DFT results

Compound	Space group	System	Functional	M_tot per cell [μB]	Maximum spin magnetic moment on a single atom [μB]
hafnium vanadium oxide (HfVO4)	C2/m, monoclinic	N on the O site (N_O) (site 1 of 4), 1 out of 24	GGA-PBEsol	5	0.744